At the DFT (r2SCAN) level, SnCrSrBaO6 (F-43m) (-1.5% isotropic strain within the (001) plane) shows a magnetic moment of 0.20 μB/atom.
According to AM05, γ′-Ni3Al (Pm-3m) (+1% biaxial strain in the (001) plane) has a magnetic moment of 0.17 μB/atom. Measurements on unstrained Ni3Al (L12, Pm-3m) find a saturation moment per atom of 0.0575 μB.
At the hybrid DFT (HSE06) level, CuSnGeO5 (C2/c) shows a magnetic moment of 0.12 μB/atom.
At the BLYP level, Cs3MoO8 (I-42m) shows a magnetic moment of 0.08 μB/atom.